CH₂CCHC on Co/Si-terminated CoSi(100) with 13.7 preadsorbed Si atoms per nm², cell cross-section 1.17 nm^2 by optB88-vdW//rev-vdW-DF2 (remark: the same calculation in rev-vdW-DF2 missed its lab check on clean surfaces) => ΔEf [CH₄(g)/H₂(g) reference] 4.77 eV, E_ads − E_ads(clean surface), positive if weaker -0.10 eV
NH₂ adsorbed on the clean W(110) surface, molecular adsorption, coverage 0.88 nm⁻² by vdW-DF2 (remark: the same calculation in r2SCAN+rVV10 missed its lab check; at best metastable, as a reacted form is lower in r2SCAN+rVV10) => E_ads (negative for stable adsorption) -3.40 eV